Calculated properties

Calculations on monoclinic CdGa2S2Se2 [C2] with DFT (PBEsol) yield an energy of formation of -0.64 eV per atom.
Calculations on hexagonal GaAl2N3 [P6_3mc] with PBE+D3(BJ) (remark: doubtful: it includes the strain energy of another functional's geometry) yield an energy of formation of -1.18 eV per atom.
Calculations on rhombohedral YInN2 [R-3m] with DFT-LDA yield an energy of formation of -1.11 eV per atom.
Calculations on trigonal MgBe2N2 [P-3m1] with DFT-LDA (remark: doubtful: it includes the strain energy of another functional's geometry) yield an energy of formation of -1.36 eV per atom.